DFT results

rhombohedral Al1 As5 B1 Ga3 (R3m, no. 160)
functional: PET-OMAD-S (machine-learned potential)
bulk modulus K: 74 GPa

β-NiMn
functional: GGA-PBEsol
orbital magnetic moment of the most magnetic element: 0.010 μ_B